formula; symmetry; case; theory; mean density of states in a window of roughly ±0.4 eV centred on E_F [states/eV per atom]
Ti8Al; I4/mmm; Hf substituting for Ti (next to 2 Al and 10 Ti), 1 in 24; r²SCAN+SOC; 1.216
SnWTe4; P1; -; LDA; 0.606
In4PdCa; P21/m; -; LDA; 0.369
TiSnS2Se2; Cm; P substituting for S (site 3 of 3), 1 in 12; mBEEF; 0.272